Simulation summary

LaNi4Si (space group Cmmm); r²SCAN; electrons per atom (filled shells, Si 3p): 3.2; band centre from the Fermi level (filled shells, Si 3p): -4.17 eV
NbFeCoAl (space group F-43m); r²SCAN; electrons per atom (filled shells, Nb 4d): 4.4; band centre from the Fermi level (filled shells, Nb 4d): -3.06 eV; electrons per atom (filled shells, Fe 3d): 6.9; band centre from the Fermi level (filled shells, Fe 3d): -1.96 eV; electrons per atom (filled shells, Co 3d): 7.8; band centre from the Fermi level (filled shells, Co 3d): -2.56 eV
CaLa2In3Te6 (space group C2/m); r2SCAN+rVV10; electrons per atom (filled shells, Te 5s): 1.7; band centre from the Fermi level (filled shells, Te 5s): -10.71 eV; electrons per atom (filled shells, Te 5p): 4.6; band centre from the Fermi level (filled shells, Te 5p): -2.24 eV
Zr2Ni2GaBi (space group I-42d); r²SCAN; electrons per atom (filled shells, Ga 4p): 2.6; band centre from the valence band top (filled shells, Ga 4p): -1.81 eV; electrons per atom (filled shells, Bi 6s): 1.6; band centre from the valence band top (filled shells, Bi 6s): -11.63 eV; electrons per atom (filled shells, Bi 6p): 3.7; band centre from the valence band top (filled shells, Bi 6p): -3.31 eV
Sr2HgNpO6 (space group C2/m); r²SCAN; electrons per atom (filled shells, O 2p): 4.9; band centre from the valence band top (filled shells, O 2p): -2.59 eV
La2Au3In5 (space group Cmc2_1); r²SCAN; electrons per atom (filled shells, In 5s): 1.2; band centre from the Fermi level (filled shells, In 5s): -5.64 eV; electrons per atom (filled shells, In 5p): 2.1; band centre from the Fermi level (filled shells, In 5p): -2.96 eV
Fe3AuAl4 (space group P4/mmm); r²SCAN; electrons per atom (filled shells, Fe 3d): 7.0; band centre from the Fermi level (filled shells, Fe 3d): -1.89 eV; electrons per atom (filled shells, Au 5d): 9.5; band centre from the Fermi level (filled shells, Au 5d): -6.18 eV; electrons per atom (filled shells, Al 3p): 2.4; band centre from the Fermi level (filled shells, Al 3p): -4.20 eV
LiPb2BiSe4 (space group P2/m); r2SCAN+rVV10; electrons per atom (filled shells, Se 4p): 4.7; band centre from the valence band top (filled shells, Se 4p): -2.41 eV
Ba2Cu2NpS5 (space group C2/m); r²SCAN; electrons per atom (filled shells, Ba 5p): 6.0; band centre from the valence band top (filled shells, Ba 5p): -12.86 eV; electrons per atom (filled shells, Cu 3d): 9.7; band centre from the valence band top (filled shells, Cu 3d): -1.99 eV; electrons per atom (filled shells, Np 6d): 2.4; electrons per atom (filled shells, Np 5f): 4.0
SrCuGe (space group Imm2); r²SCAN; electrons per atom (filled shells, Cu 3d): 9.8; band centre from the Fermi level (filled shells, Cu 3d): -3.10 eV; electrons per atom (filled shells, Ge 4s): 1.7; band centre from the Fermi level (filled shells, Ge 4s): -8.51 eV; electrons per atom (filled shells, Ge 4p): 3.7; band centre from the Fermi level (filled shells, Ge 4p): -2.40 eV
LaCuSnS3 (space group P2_1/m); r²SCAN; electrons per atom (filled shells, La 5d): 1.8; electrons per atom (filled shells, La 4f): 0.2; band centre from the valence band top (filled shells, La 4f): -2.15 eV; electrons per atom (filled shells, Cu 3d): 9.7; band centre from the valence band top (filled shells, Cu 3d): -2.11 eV; electrons per atom (filled shells, Sn 5s): 1.9
LaPdCu4 (space group F-43m); r²SCAN; electrons per atom (filled shells, La 5d): 2.7; band centre from the Fermi level (filled shells, La 5d): -2.83 eV; electrons per atom (filled shells, La 4f): 0.2; band centre from the Fermi level (filled shells, La 4f): -2.58 eV; electrons per atom (filled shells, Pd 4d): 9.4; band centre from the Fermi level (filled shells, Pd 4d): -2.67 eV
Tl3Cd2SbO6 (space group C2/m); r²SCAN; electrons per atom (filled shells, Sb 5s): 0.7; band centre from the valence band top (filled shells, Sb 5s): -7.86 eV; electrons per atom (filled shells, Sb 5p): 1.1; band centre from the valence band top (filled shells, Sb 5p): -4.35 eV; electrons per atom (filled shells, O 2p): 5.1; band centre from the valence band top (filled shells, O 2p): -2.48 eV
Ag3Fe(CN)6 (space group P-31m); r²SCAN; electrons per atom (filled shells, N 2p): 3.7; band centre from the valence band top (filled shells, N 2p): -3.72 eV
Ca2Cu3ZnSi4 (space group P-4m2); r²SCAN; electrons per atom (filled shells, Cu 3d): 9.7; band centre from the Fermi level (filled shells, Cu 3d): -3.80 eV; electrons per atom (filled shells, Zn 3d): 9.9; band centre from the Fermi level (filled shells, Zn 3d): -7.59 eV; electrons per atom (filled shells, Si 3p): 3.5; band centre from the Fermi level (filled shells, Si 3p): -3.16 eV
Y2RhZn3 (space group Cm); r²SCAN; electrons per atom (filled shells, Y 4d): 2.4; band centre from the Fermi level (filled shells, Y 4d): -2.09 eV; electrons per atom (filled shells, Rh 4d): 8.6; band centre from the Fermi level (filled shells, Rh 4d): -2.25 eV; electrons per atom (filled shells, Zn 3d): 9.9; band centre from the Fermi level (filled shells, Zn 3d): -7.32 eV
PdAg2Bi (space group F-43m); r²SCAN; electrons per atom (filled shells, Bi 6p): 3.5; band centre from the Fermi level (filled shells, Bi 6p): -3.72 eV
Ba5As (space group C2/m); r²SCAN; electrons per atom (filled shells, Ba 5p): 6.0; band centre from the Fermi level (filled shells, Ba 5p): -14.79 eV; electrons per atom (filled shells, As 4s): 1.9; band centre from the Fermi level (filled shells, As 4s): -10.13 eV; electrons per atom (filled shells, As 4p): 5.0; band centre from the Fermi level (filled shells, As 4p): -2.27 eV
NaTl2InF6 (space group Fm-3m); r²SCAN; electrons per atom (filled shells, Tl 6s): 1.8; band centre from the valence band top (filled shells, Tl 6s): -1.66 eV; electrons per atom (filled shells, Tl 6p): 0.4; band centre from the valence band top (filled shells, Tl 6p): -2.40 eV; electrons per atom (filled shells, In 5s): 0.4; band centre from the valence band top (filled shells, In 5s): -4.70 eV
ScPdGe (space group P-6m2); r²SCAN; electrons per atom (filled shells, Ge 4p): 3.1; band centre from the Fermi level (filled shells, Ge 4p): -3.20 eV
Ca3Ga11 (space group Immm); r²SCAN; electrons per atom (filled shells, Ga 4s): 1.1; band centre from the Fermi level (filled shells, Ga 4s): -6.34 eV; electrons per atom (filled shells, Ga 4p): 2.2; band centre from the Fermi level (filled shells, Ga 4p): -3.58 eV
RbAuI3 (space group C2/m); r2SCAN+rVV10; electrons per atom (filled shells, Rb 4p): 6.0; band centre from the valence band top (filled shells, Rb 4p): -10.38 eV; electrons per atom (filled shells, Au 5d): 9.5; band centre from the valence band top (filled shells, Au 5d): -3.46 eV; electrons per atom (filled shells, I 5p): 5.4; band centre from the valence band top (filled shells, I 5p): -1.75 eV
LaNi2AsN (space group Cmcm); r²SCAN; electrons per atom (filled shells, La 5d): 1.8; band centre from the Fermi level (filled shells, La 5d): -2.89 eV; electrons per atom (filled shells, La 4f): 0.2; band centre from the Fermi level (filled shells, La 4f): -1.84 eV; electrons per atom (filled shells, Ni 3d): 8.8; band centre from the Fermi level (filled shells, Ni 3d): -2.09 eV
Ti6CrGa5 (space group Immm); r²SCAN; electrons per atom (filled shells, Ga 4p): 2.5; band centre from the Fermi level (filled shells, Ga 4p): -3.15 eV